Computed values

At the DFT (LDA) level, orthorhombic Pb2ZrTiO6 (No. 25) (remark: doubtful: the cell's symmetry or starting geometry may have kept it from a lower structure) shows a theoretical band gap of 2.23 eV.
At the DFT-PBEsol level, cubic TiNiZn2 (No. 225) shows a theoretical band gap of 0.00 eV.
At the DFT (LDA) level, Mo2S2SeTe (P3m1) (+2% uniaxial strain along [11-20], other dimensions held) shows a theoretical band gap of 0.17 eV.
According to DFT-PBEsol, orthorhombic HfWB2 (No. 38) has a theoretical band gap of 0.00 eV.
At the r2SCAN+SOC level, tetragonal YBiSbO4Br (No. 139) (+0.75% biaxial strain in the (001) plane) shows a theoretical band gap of 1.07 eV.
According to DFT-PBE, orthorhombic BN (No. 42) has a theoretical band gap of 3.43 eV. As measured, BN (hexagonal, P63/mmc) has a band gap of 6.0 eV (direct).
At the optB88-vdW level, hexagonal NbCrAlC (No. 187) (+2.4% biaxial strain in the (11-20) plane) shows a theoretical band gap of 0.00 eV.
According to DFT-PBE, rock-salt AlN (-2% biaxial strain in the (111) plane) has a theoretical band gap of 4.74 eV. When unstrained AlN (phase not stated) is measured, the band gap is 6.2 eV (extrapolated to 0 K, Varshni fit).